{"formula": "trigonal WMoS2Te2", "sg": "#156", "xc": "DFT (LDA)", "theoretical gap between filled and empty levels [eV]": 0.152}